Computed values

formula	case	theory	result
GaN (101̄0) bearing one F on every topmost Ga atom and one H on every topmost N atom	recoil ejection of F from the surface, outward normal impulse on an outermost fluorine atom bound to 1 surface gallium atom, recoil energy 6.153 eV, one trajectory in a 0.99 nm² simulation cell at 0 K	r2SCAN molecular dynamics	force pulling the F atom back toward the surface at 7.09 fs 3.44 eV/Å; force pulling the F atom back toward the surface at 15.47 fs 2.86 eV/Å; force pulling the F atom back toward the surface at 24.47 fs 2.10 eV/Å; force pulling the F atom back toward the surface at 37.97 fs 0.97 eV/Å; force pulling the F atom back toward the surface at 52.97 fs 0.52 eV/Å; force pulling the F atom back toward the surface at 69.47 fs 0.27 eV/Å
surface obtained by adding 6.7 F atoms per nm² to bare Al(110)	recoil ejection of F from the surface, outward normal impulse on an outermost fluorine atom bound to 1 surface aluminum atom, recoil energy 8.173 eV, one trajectory in a 0.90 nm² simulation cell at 0 K	r2SCAN molecular dynamics	force pulling the F atom back toward the surface at 6.17 fs 4.53 eV/Å; force pulling the F atom back toward the surface at 13.52 fs 3.62 eV/Å; force pulling the F atom back toward the surface at 21.04 fs 2.66 eV/Å; force pulling the F atom back toward the surface at 32.37 fs 1.32 eV/Å; force pulling the F atom back toward the surface at 46.26 fs 0.46 eV/Å; force pulling the F atom back toward the surface at 59.25 fs 0.27 eV/Å
surface formed when 3.1 F atoms per nm² are added to clean Ge(100) with p(2×2) dimer buckling	recoil ejection of F from the surface, outward normal impulse on an outermost fluorine atom bound to 1 surface germanium atom, recoil energy 5.156 eV, one trajectory in a 1.28 nm² simulation cell at 0 K	r2SCAN molecular dynamics	force pulling the F atom back toward the surface at 7.82 fs 3.28 eV/Å; force pulling the F atom back toward the surface at 17.45 fs 2.40 eV/Å; force pulling the F atom back toward the surface at 29.91 fs 1.17 eV/Å; force pulling the F atom back toward the surface at 42.61 fs 0.62 eV/Å; force pulling the F atom back toward the surface at 60.23 fs 0.27 eV/Å